Simulation summary

crystal & case & method & remark & result \\
\hline
non-crystalline Si3N4 with 4.3 surface NH2 and 4.3 surface NH per square nanometer & PH3 adsorbed, 1.16 nm² periodic slab, gas held at 10 Pa & transition-state theory on ωB97M-V//r2SCAN+rVV10 & not checked against measurements; one patch of a glass that a learned potential made; the slab has a lower form & log10 of the equilibrium fractional coverage by the intact molecule at 250 °C, ignoring reactions -7.9 \\
Zn-site-doped ZnO (P63mc, [Al]/([Al]+[Zn]) = 2.78%, N_Al = 1.2×10²¹ cm⁻³) & neutral dopants in a periodic supercell, undoped r2SCAN lattice parameters, without SOC & HSE06 on r2SCAN geometries & this method missed its lab check & calculated shift in bandgap energy from the undoped to the doped crystal (host-like band edges) -0.127 eV \\
InGaZnO4 (amorphous, quench rate = 3 K/ps) & Ga atom (bonded to 5 O; 3.91 Å from the defect) at an O vacancy holding one H (charge +1; as H on metal; the missing O was bonded to 1 In, 1 Ga and 2 Zn; nearest metals Ga at 1.9 Å, Zn at 2.1 Å, Zn at 2.5 Å, In at 2.6 Å and Ga at 3.5 Å) & LAK on r2SCAN geometries & such values missed their lab check; a learned potential made the glass & C_Q(⁷¹Ga) 18.7 MHz \\
gas-phase reaction SnCl4(OH2) → SnCl4 + H2O & - & ωB97M-V//PBE0-D3(BJ) & not checked against measurements & bond dissociation enthalpy at 298 K 28.4 kJ mol⁻¹; ΔG (298 K, 1 bar) -6 kJ mol⁻¹; ΔG (500 K, 1 bar) -30 kJ mol⁻¹; ΔG (700 K, 1 bar) -53 kJ mol⁻¹ \\
polar orthorhombic (Pca21) ZrO2 with Ce on 6.25% of the cation sites & uniform cation-plane-crossing switching path through Pbcm (oxygen crosses), (001) film, ε_biax = -3%, one quasirandom Zr30Ce2O64 cell & LDA & the same calculation in r2SCAN+rVV10 missed its lab check; real films switch at far lower fields & intrinsic coercive field for forward switching, from the steepest slope of the energy path 16.9 MV/cm; ideal coercive field from the steepest point of the switching energy profile, backward 16.9 MV/cm \\
Ru(EtCp)2 adsorbed on Ru(10-11) & - & rev-vdW-DF2 & this method missed its lab check & adsorption energy, with more negative values meaning stronger binding -1.66 eV; formation energy relative to Ru(s), CH4(g) and H2(g) 12.46 eV \\
diamond cubic Si & substitutional Nb impurity, charge 0, spin 1/2, about D2d symmetry, nucleus: Si with 4 Si at 2.34 to 2.36 Å, 3.88 Å from the atom with the most spin, mean of 8 alike & r2SCAN on HSE06 geometries & - & site spin magnetisation (Voronoi-cell integration) 0.012 electrons \\
bare AlN(10-10) & O atom (bonded to H and C, and to Al of the surface) of intact adsorbed acetylacetone (enol), coverage 1.08 per nm² & r2SCAN ΔSCF on r2SCAN+rVV10 geometries & not checked against measurements; at best metastable, as a reacted form is lower & core-level O 1s binding-energy shift (relative to O bonded to H and C in gaseous Hacac) 0.20 eV; initial-state part of the O 1s shift (relative to O bonded to H and C in gaseous Hacac) 1.53 eV; final-state (screening) part of the O 1s shift (relative to O bonded to H and C in gaseous Hacac) -1.33 eV \\
polar orthorhombic (Pca21) HfO2 with N on 1.56% of the anion sites and F on 1.56% of the anion sites & fully relaxed Hf32O62NF supercell & r2SCAN+rVV10 & not checked against measurements & Hill bulk modulus, BH 230 GPa; shear modulus G (VRH) 120 GPa \\
gas-phase reaction CI2 → CI + I & - & r2SCAN-D4//PBE0-D3(BJ) & the program warned about an electronic state & bond dissociation enthalpy at 298 K 202.8 kJ mol⁻¹ \\
H3PO4-facilitated splitting of the Si–N linkage of Si(NH2)2(OH)-NH2 (a molecular model of silicon nitride) by water in aqueous media & microsolvated by 3 extra waters, 1 mol/L etchant, associative route & ωB97M-V/SMD//B3LYP-D4 & this method missed its lab check; in ωB97M-V/SMD it lies below a neighboring minimum, so is no barrier from that side & G(TS2, 2 H transfers) − G(separated reactants) at 25 °C -12.2 kJ mol⁻¹ \\
1,3-dimethylimidazol-2-ylidene adsorbed on bare β-Mo2N(001) & adsorbed as the whole molecule, 0.69 per square nanometre & r2SCAN+rVV10 & the surface is metastable, as it has a lower form & Q_Bader(adsorbate), net -0.65 e; ΔΦ_ads -0.69 eV \\
Al-terminated Al3Ti(110) with one Al atom in the surface plane replaced by Pt & - & BEEF-vdW on rescaled rev-vdW-DF2 geometries & the same calculation in rev-vdW-DF2 missed its lab check on pure metals & E_sub (Pt replacing Al, solid Pt and Al as references) -0.85 eV; energy of segregation from the corresponding site 5.4 Å deep to this site (negative if favorable) -0.14 eV \\
free-standing (111) slab of polar orthorhombic (Pca21) HfO2 with 5 cation layers & polar axis along c, under -1.5% biaxial strain, clean surfaces & r2SCAN on r2SCAN+rVV10 geometries & not checked against measurements; includes the effect of the field from its faces' net charge & (E_slab − N·E_bulk)/(2A), with E_bulk at the same strain as the slab 1.437 J m-2; ΔE vs. unstrained bulk m-phase (P21/c) 479.6 meV per cation \\
gas-phase dissociative ionization e⁻ + Te(tBu)F → Te(tBu)⁺ + F + 2 e⁻ & - & B2GP-PLYP-D3(BJ)//ωB97X-D3(BJ) & not checked against measurements & thermodynamic threshold (T = 0 K) 11.46 eV \\
a-HfSiO4 & one triplet O2 molecule, site: one cell's bottleneck, ring: 4 Hf, 2 Si, 6 O, center to nearest atom of undisturbed glass: 1.99 Å, shortest contact: O–O 2.45 Å & PBE0-D3(BJ) on r2SCAN+rVV10 geometries & not checked against measurements; a learned potential made the glass; the search can miss sites where the gas takes an electron or reacts & permeation energy barrier ΔE_perm (top of the easiest pathway through the glass, with the free gas as zero) 1.15 eV; diffusion barrier (highest point on the lowest-barrier path through the glass, relative to the lowest-energy site) 1.37 eV \\